| Compound | Space group | System | Method | Remark | Result |
|---|---|---|---|---|---|
| CuOPtSe | #160 | -1% biaxial strain parallel to (10-10) | PET-OMAD-S (machine-learned potential) | - | volume 14 Å³/atom |
| Na2NbO6Ta | #148 | -3% strain along [0001], no Poisson relaxation | r2SCAN+rVV10 | - | electron effective mass 0.53 m_e |
| Cl2CrGaS2 | - | atomically thin sheet | PBEsol+U | doubtful | ionization potential 6.4 eV |
| HfO2 | P42/nmc | at 9 GPa | r²SCAN | - | enthalpy relative to the fluorite structure -19.60 meV/atom |